Calculated properties

[DFT-r2SCAN] Co1 Ga3 La1 (space group I4mm, No. 107), on the lattice of LaCoSi3: density of states within about 0.2 eV of the Fermi level = 0.702 states/eV per atom, Drude plasma energy (mean over directions) = 4.347 eV, Drude plasma energy (in the basal plane) = 4.726 eV, Drude plasma energy (along c) = 3.468 eV, resistivity times mean free path, ρλ (mean over directions) = 11.07 10⁻¹⁶ Ω m², resistivity times mean free path, ρλ (in the basal plane) = 9.208 10⁻¹⁶ Ω m²
[DFT-HSE06] Hf2NbSi (space group P4/mmm), on the lattice of Hf2NbGa: density of states within about 0.2 eV of the Fermi level = 0.644 states/eV per atom, mean Fermi velocity = 3.970 10⁵ m/s
[BLYP] Ag1 Al3 Cu2 (space group P-3m1, No. 164): density of states within about 0.2 eV of the Fermi level = 0.354 states/eV per atom
[r²SCAN+rVV10] Cu1 Rh3 (space group I4/mmm, No. 139), on the lattice of IrRh3: density of states within about 0.2 eV of the Fermi level = 1.180 states/eV per atom, mean Fermi velocity = 3.177 10⁵ m/s
[DFT (LDA)] Fe2 Ga2 S5 (space group P-3m1, No. 164) (remark: not the ground state): density of states within about 0.2 eV of the Fermi level = 0.896 states/eV per atom, spin polarisation near the Fermi level = -65.04 %, largest spin moment on one atom = 3.070 μB
[DFT-PBEsol] As1 Ga3 Sb2 (space group P3m1, No. 156), on the lattice of Al3AsSb2: density of states within about 0.2 eV of the Fermi level = 0.042 states/eV per atom
[DFT-r2SCAN] Al3 Ge1 La2 (space group Pmm2, No. 25) (remark: doubtful): density of states within about 0.2 eV of the Fermi level = 0.347 states/eV per atom
[DFT-r2SCAN] Au1 Ba1 Sn3 (space group I4mm, No. 107): density of states within about 0.2 eV of the Fermi level = 0.243 states/eV per atom
[DFT-r2SCAN] Ga1 Sc2 Zr1 (space group Pmmm, No. 47): density of states within about 0.2 eV of the Fermi level = 1.237 states/eV per atom, mean Fermi velocity = 2.319 10⁵ m/s, Drude plasma energy (mean over directions) = 3.464 eV, resistivity times mean free path, ρλ (mean over directions) = 13.39 10⁻¹⁶ Ω m²
[WC] Ir1 Nb3 Pt2 (space group P4/mmm, No. 123): density of states within about 0.2 eV of the Fermi level = 0.675 states/eV per atom
[DFT (LDA)] Ag2 Cu1 Mg1 (space group I4/mmm, No. 139), -2.4% biaxial strain in the (110) plane: density of states within about 0.2 eV of the Fermi level = 0.285 states/eV per atom, mean Fermi velocity = 12.06 10⁵ m/s, energy relative to the unstrained cell = 9.209 meV/atom, mean in-plane stress, positive in tension = -4.254 GPa
[rVV10] Pt2 S1 Se5 Zr1 (space group P3m1, No. 156): density of states within about 0.2 eV of the Fermi level = 0.139 states/eV per atom, shear modulus (Hill average) = 28.54 GPa, Young's modulus (Hill average) = 71.03 GPa, elastic constant C11 = 139.1 GPa, elastic constant C12 = 40.19 GPa, elastic constant C13 = 22.82 GPa
[DFT-HSE06] α-VIr (space group Cmmm, No. 65), -2.4% uniaxial strain along [010]: density of states within about 0.2 eV of the Fermi level = 0.144 states/eV per atom, energy relative to the unstrained cell = 9.735 meV/atom, uniaxial stress, positive in tension = -9.591 GPa
[DFT-PBEsol] Au3In (space group Pmmn), at 9 GPa: density of states within about 0.2 eV of the Fermi level = 0.287 states/eV per atom
[DFT-r2SCAN] ZrWS2Te2 (space group P3m1): density of states within about 0.2 eV of the Fermi level = 0.292 states/eV per atom
[DFT-PBEsol] C1 Hf1 N3 Ta3 (space group Pm-3m, No. 221): density of states within about 0.2 eV of the Fermi level = 0.386 states/eV per atom, shear modulus (Hill average) = 173.8 GPa, Young's modulus (Hill average) = 445.4 GPa, elastic constant C11 = 720.3 GPa, elastic constant C12 = 149.0 GPa, elastic constant C44 = 123.2 GPa